crystal  case  theory  average C–Ge bond length (3 bonds of the defect C, 64-site supercell, single k-point) [Å]
diamond-cubic germanium  pair made of a substitutional indium atom and a substitutional carbon atom, at the measured lattice, charge -1, C3v symmetry  DFT-PBEsol  2.053